third transition state in the aqueous cleavage of the Ge-Ge bond of Ge(OH)-Ge at a corner of a ten-atom cage cut from germanium and capped with H, as on a (111) face (a cluster model of germanium) by water, 3 further explicit waters, in pure water, associative path; at this point: H transfer by ωB97M-V/SMD//B3LYP-D4 -> charge of the central Ge in Knizia's intrinsic atomic orbital scheme 0.89 e, IAO-derived partial atomic charge on the Ge being displaced -0.34 e